Simulation summary

[SCAN+rVV10] Al₃MnY₃Si₂ (P-62m) (remark: not the ground state): density of states within about 0.4 eV of the Fermi energy = 0.420 states/eV per atom, spin polarization ratio near the Fermi energy = -16.74 %, maximum atom-resolved spin moment = 3.015 Bohr magnetons